Calculated properties

With HSE06, we obtain for the S-Ca pair (SN–CaAl) in wurtzite AlN [#186] (charge +1, spin 1/2, about Cs symmetry, nucleus: Al with 4 N at 1.87 to 1.90 Å, 4.51 Å from the atom with the most spin, mean of 2 alike) (remark: the isotropic part lacks core polarization) an isotropic ²⁷Al hyperfine coupling a of 1.85 MHz and an axial ²⁷Al hyperfine coupling b (A∥ = a + 2b) of 1.71 MHz.
Calculations on the vacancy-Hf pair (VAl–HfAl) in θ-Al₂O₃ (charge -1, spin 1/2, on the Al site with 4 O at a mean 1.77 Å and the Al site with 6 O at a mean 1.93 Å, about Cs symmetry, nucleus: Al with 6 O at 1.80 to 2.08 Å, part of the defect, 6.32 Å from the atom with the most spin) with PBEsol on HSE06 geometries (remark: the isotropic part lacks core polarization) yield an isotropic ²⁷Al hyperfine coupling a of -1.19 MHz and an axial ²⁷Al hyperfine coupling b (A∥ = a + 2b) of 0.07 MHz.